Computed values

[r2SCAN+rVV10] am-HfO2 with a surface F concentration of 6.7 at./nm², Cl atom (bonded to Zr, and to Hf of the surface; one of 2 alike) of intact adsorbed ZrCl4, areal coverage of 0.84 per square nanometer (remark: one small patch, and a learned potential made the glass; the surface is metastable, as it has a lower form; a bond of the surface opens): interatomic distance between bonded Cl and Zr atoms = 2.40 Å, chlorine–hafnium bond distance to the surface = 3.06 Å, z coordinate relative to the highest non-hydrogen atom of the slab without adsorbate = 0.0 Å